crystal	space group	system	theory	remark	result
Cr3GaC2	P63/mmc, #194	molybdenum-on-chromium substitution (MoCr) (6-fold site), substituted fraction x = 1/24	PBEsol	-	electronic density of states near the Fermi level (within about 0.4 eV) 0.956 states/eV per atom; degree of spin polarisation around E_F 7.04 %; net magnetic moment of the simulation cell (spin only) 11.88 Bohr magnetons; largest local spin magnetic moment μ_spin 0.752 Bohr magnetons
ZrMoZn4	F-43m, #216	niobium-on-molybdenum substitution (NbMo), substituted fraction x = 1/4	LDA	-	electronic density of states near the Fermi level (within about 0.4 eV) 0.767 states/eV per atom
Pt3S2Se2Te2	C2/m, #12	neutral selenium on the tellurium site (SeTe), 27-atom simulation cell	TM	-	electronic density of states near the Fermi level (within about 0.4 eV) 0.240 states/eV per atom
ZrTaSeTe3	P3m1	neutral Te vacancy (site 1 of 3), 24-atom cell	HSE06+D3(BJ)	-	electronic density of states near the Fermi level (within about 0.4 eV) 0.236 states/eV per atom
Zr5Si3	Fmmm, #69	gallium-on-silicon substitution (GaSi) (9-fold site), substituted fraction x = 1/12	HSE06	-	electronic density of states near the Fermi level (within about 0.4 eV) 0.710 states/eV per atom
Zr4ZnGa	I422	Sn substituting for Ga, 1 in 4	r2SCAN	-	electronic density of states near the Fermi level (within about 0.4 eV) 1.123 states/eV per atom
TaSn4S7Se3	P3m1, #156	indium-on-tin substitution (InSn) (site 3 of 4), substituted fraction x = 1/12	r²SCAN+D3(BJ)	-	electronic density of states near the Fermi level (within about 0.4 eV) 0.214 states/eV per atom
Mg4YAg	Pmma, #51	calcium-on-magnesium substitution (CaMg) (next to 2 Ag, 8 Mg and 2 Y), substituted fraction x = 1/16	optPBE-vdW	-	electronic density of states near the Fermi level (within about 0.4 eV) 0.563 states/eV per atom
Co2HfSi2	I4/mmm, #139	niobium-on-silicon substitution (NbSi), substituted fraction x = 1/10	SCAN	-	electronic density of states near the Fermi level (within about 0.4 eV) 0.542 states/eV per atom
VSiTe	P4/nmm, #129	iodine-on-tellurium substitution (I_Te), substituted fraction x = 1/8	optPBE-vdW	-	electronic density of states near the Fermi level (within about 0.4 eV) 0.655 states/eV per atom
NaRuBi2O6	R3, #146	-	AM05	-	electronic density of states near the Fermi level (within about 0.4 eV) 0.504 states/eV per atom
La2Rh3AuSb4	C222, #21	zirconium-on-lanthanum substitution (ZrLa), substituted fraction x = 1/6	WC	-	electronic density of states near the Fermi level (within about 0.4 eV) 0.460 states/eV per atom
Sr3MgN	Pm-3m, #221	-	PBEsol	-	electronic density of states near the Fermi level (within about 0.4 eV) 0.812 states/eV per atom
Sr5Ag2In	Fmmm	neutral In-on-Ag antisite (site 2 of 2), 32-atom cell	r2SCAN	doubtful: a label or description may not fit the structure that was computed	electronic density of states near the Fermi level (within about 0.4 eV) 0.755 states/eV per atom
Ti2Mo8Ge3Si3	P1	neutral Ti vacancy, 32-atom cell	LDA	-	electronic density of states near the Fermi level (within about 0.4 eV) 0.586 states/eV per atom
Sc8C3Se4O	R-3m	S substituting for Se (site 1 of 2), 1 in 8	PBEsol	-	electronic density of states near the Fermi level (within about 0.4 eV) 0.274 states/eV per atom